gaseous GeH2(tBu)⁺, singlet, cation of: (tert-butyl)dihydridogermanium by ωB97X-D3(BJ) → ZPE correction 3.722 eV
gaseous GeCl3(StBu), name: (tert-butanethiolato)trichlorogermane by ωB97X-D3(BJ) → ZPE correction 3.530 eV
gaseous LuCl3, name: lutetium trichloride by ωB97X-D3(BJ) → ZPE correction 0.079 eV
gaseous TiCl4(NH3), name: amminetetrachlorotitanium by ωB97X-D3(BJ) → ZPE correction 1.234 eV
gaseous In(NEtMe)2⁻, singlet, anion of: bis(ethylmethylamido)indium by ωB97X-D3(BJ) → ZPE correction 5.916 eV
gaseous CoBr2⁺, quintet, cation of: cobalt dibromide by ωB97X-D3(BJ) (remark: a ground state's spin is unsure) → ZPE correction 0.043 eV
gaseous TiF(OH)3⁺, doublet, cation of: fluorotrihydroxotitanium by ωB97X-D3(BJ) → ZPE correction 1.068 eV, lowest harmonic vibrational frequency 22 cm-1, largest harmonic wavenumber 3876 cm-1
gaseous GaCl2(AsH3)⁺, singlet, cation of: (arsine)dichlorogallium by ωB97X-D3(BJ) → ZPE correction 0.769 eV, largest harmonic wavenumber 2405 cm-1
gaseous RuCp(allyl)⁺, doublet, cation of: (allyl)(cyclopentadienyl)ruthenium by ωB97X-D3(BJ) → ZPE correction 4.306 eV
gaseous ClO2F, name: fluorodioxochlorine by ωB97X-D3(BJ) → ZPE correction 0.286 eV
gaseous SnCl2(NHMe2), name: dichloro(dimethylamine)tin by ωB97X-D3(BJ) → ZPE correction 2.673 eV
gaseous MeCp⁻, singlet, anion of: methylcyclopentadienyl radical by ωB97X-D3(BJ) → ZPE correction 2.915 eV
gaseous Si(iPr)F2, name: difluoro(isopropyl)silicon by ωB97X-D3(BJ) → ZPE correction 2.722 eV
gaseous Ru(CO)(PMe3), name: carbonyl(trimethylphosphine)ruthenium by ωB97X-D3(BJ) (remark: a ground state's spin is unsure) → ZPE correction 3.374 eV
gaseous InOI, name: iodooxoindium by ωB97X-D3(BJ) → ZPE correction 0.081 eV
gaseous InMe3, name: trimethylindium (TMIn) by ωB97X-D3(BJ) → ZPE correction 2.881 eV
gaseous NbO(NH2), name: amidooxoniobium by ωB97X-D3(BJ) → ZPE correction 0.745 eV, lowest harmonic vibrational frequency 208 cm-1, largest harmonic wavenumber 3648 cm-1
gaseous SnMeBr3, name: tribromo(methyl)tin by ωB97X-D3(BJ) → ZPE correction 1.066 eV, lowest harmonic vibrational frequency 70 cm-1, largest harmonic wavenumber 3197 cm-1
gaseous Se(OH)⁻, singlet, anion of: hydroxoselenium by ωB97X-D3(BJ) → ZPE correction 0.341 eV
gaseous GeBr4⁻, doublet, anion of: germanium tetrabromide by ωB97X-D3(BJ) → ZPE correction 0.077 eV, lowest harmonic vibrational frequency 32 cm-1, largest harmonic wavenumber 275 cm-1
gaseous TiH2Cl, name: chlorodihydridotitanium by ωB97X-D3(BJ) → ZPE correction 0.310 eV
gaseous SiF2(NiPr2)⁻, singlet, anion of: (diisopropylamido)difluorosilicon by ωB97X-D3(BJ) → ZPE correction 5.450 eV
gaseous TaF2(NH2), name: amidodifluorotantalum by ωB97X-D3(BJ) → ZPE correction 0.780 eV, lowest harmonic vibrational frequency 148 cm-1, largest harmonic wavenumber 3666 cm-1
gaseous AlCl3(PMe3)⁻, doublet, in loosely held pieces, anion of: trichloro(trimethylphosphine)aluminium by ωB97X-D3(BJ) (remark: the ion is at best metastable) → ZPE correction 3.220 eV